4H-SiC slab with SiO2-covered polar surfaces, Si atom (bonded to 4 C at 1.84 to 1.92 Å; bonded to the added C; 3.2 Å into the 4H-SiC from the interface at the Si face (0001) of 4H-SiC) at interstitial C (charge +1; spin moment 1 μB; 4.3 Å into the 4H-SiC from the interface at the Si face (0001) of 4H-SiC) in a stack by r²SCAN ΔSCF on HSE06 geometries (remark: atoms' shifts narrowly missed their lab check; one small model of the interface; the mean of any spin-split line; the frozen core made Si's shifts 12% too large in test molecules) → change in the same atom's Si 2p binding energy on introducing the defect 0.84 eV
F_i in amorphous InGaZnO4 with a low mass density of 5.24 g/cm³, fluoride bridging three In atoms when the charge is -1, In–F bonds 2.20 Å, 2.30 Å and 2.60 Å long, EF at the conduction band bottom, F chemical potential taken from ½F2 by HSE06 (relaxed in HSE06) (remark: a learned potential made the glass; not checked against measurements; one site in one model) → formation energy at charge -1 -3.30 eV
hexagonal GeO2, substitutional hafnium on the germanium site by DD-RSH-CAM (remark: this charge state isn't settled) → nearest-neighbour Hf–O distance, charge state +4 1.86 Å, hafnium displacement from the lattice site in the +4 charge state 2.14 Å, nearest-neighbour Hf–O distance, charge state 0 1.92 Å, hafnium displacement from the lattice site in the 0 charge state 0.12 Å
otherwise chlorine-terminated Si(001)-2×1 surface, reaction SiH3CH3(g) → SiH3* + CH3* (dissociative adsorption) at the two atoms of one dimer (bare Si and bare Si), 2.36 nm² supercell by transition-state theory on r²SCAN+rVV10 (remark: this method missed its lab check on barriers; a higher saddle may lie on the way) → base-10 logarithm of the forward reaction rate (s⁻¹ per vacant site) for the gaseous reactant at 1 Torr and 400 °C -2.8, base-10 logarithm of the forward reaction rate (s⁻¹ per vacant site) for the gaseous reactant at 1 Torr and 600 °C -1.7, base-10 logarithm of the forward reaction rate (s⁻¹ per vacant site) for the gaseous reactant at 1 Torr and 800 °C -1.0, base-10 logarithm of the forward reaction rate (s⁻¹ per vacant site) for the gaseous reactant at 1 Torr and 1000 °C -0.5, decadic logarithm of the unimolecular rate constant (s⁻¹) for reaction of the adsorbed complex at 400 °C 2.7, decadic logarithm of the unimolecular rate constant (s⁻¹) for reaction of the adsorbed complex at 600 °C 4.8
amorphous oxide with a metal composition of In:Ga:Zn = 1:2:1, O atom (bonded to 3 Ga; 3.34 Å from the defect) at an O vacancy (charge 0; the missing O was bonded to 1 In, 2 Ga and 1 Zn; nearest metals Ga at 1.6 Å, In at 1.7 Å, Ga at 2.5 Å, Zn at 2.6 Å and In at 3.8 Å) by LAK on r²SCAN geometries (remark: such values missed their lab check; a learned potential made the glass) → ¹⁷O quadrupole coupling constant (C_Q) 4.99 MHz
Cd2 Cs5 Tl11 (Amm2), r²SCAN geometry, a < c < b setting by LAK + Boltzmann transport with a constant mean free path (remark: the same calculation in r2SCAN missed its lab check; so anisotropic that a polycrystal's value can lie far from the mean) → 295 K Hall concentration (unsigned, from the mean Hall coefficient) 0.134 ×10²² cm⁻³, Hall mobility at 295 K normalized to a 1 nm mean free path 7.40 cm²/(V s)
aqueous silicon–silicon bond oxidation in the SiH(SiH3)(OH)–SiH3 cluster model of Si with peracetic acid as the oxidizer, 3 additional explicit water molecules, 1 M etchant, stepwise oxidation by PBE0-D3(BJ)/SMD//B3LYP-D4 (remark: this method missed its lab check; in ωB97M-V/SMD it lies below a neighboring minimum, so is no barrier from that side) → free energy of TS1 with respect to the isolated reactants at 25 °C (Si–O formation with 2 H transfers) 68.1 kJ mol⁻¹
bare Rh(111) surface, reaction RuCp2 → Ru(C5H5)* + C5H5* (dissociative adsorption), 0.99 nm² surface cell by r²SCAN+rVV10 (remark: crowded by its periodic images; r2SCAN+rVV10's magnetism here may be an artefact; the saddle covers only a later part of the step; the saddle may be that of another motion) → net charge of the reacting Rh atom from Bader analysis of the transition state -0.13 e, net charge of the reacting Ru atom from Bader analysis of the transition state 0.51 e